DFT results

We ran r2SCAN+rVV10 on rhombohedral OsY6SrBr12 (space group R-3, no. 148) and found that its plasma frequency is 0.70 eV, its rms Fermi velocity is 1.82 ×10⁵ m/s, its resistivity times mean free path is 189 ×10⁻¹⁶ Ω m², its lowest plasma frequency is 0.49 eV, its highest plasma frequency is 0.78 eV and its resistivity times mean free path along best axis is 153 ×10⁻¹⁶ Ω m². We ran DFT (r2SCAN) on orthorhombic URhKS3 (space group Cmcm, no. 63) and found that its plasma frequency is 1.59 eV, its rms Fermi velocity is 2.60 ×10⁵ m/s, its resistivity times mean free path is 55.5 ×10⁻¹⁶ Ω m², its lowest plasma frequency is 0.06 eV, its highest plasma frequency is 2.66 eV and its resistivity times mean free path along best axis is 20.7 ×10⁻¹⁶ Ω m². We ran DFT (r2SCAN) on tetragonal MgY4La (space group P4/mmm, no. 123) and found that its plasma frequency is 2.56 eV, its rms Fermi velocity is 3.02 ×10⁵ m/s, its resistivity times mean free path is 23.5 ×10⁻¹⁶ Ω m², its lowest plasma frequency is 1.37 eV, its highest plasma frequency is 2.99 eV and its resistivity times mean free path along best axis is 17.3 ×10⁻¹⁶ Ω m². We ran DFT (r2SCAN) on hexagonal Nb3PbS6 (space group P63/mcm, no. 193) and found that its plasma frequency is 2.15 eV, its rms Fermi velocity is 3.62 ×10⁵ m/s, its resistivity times mean free path is 38.9 ×10⁻¹⁶ Ω m², its lowest plasma frequency is 0.50 eV, its highest plasma frequency is 2.61 eV and its resistivity times mean free path along best axis is 26.4 ×10⁻¹⁶ Ω m².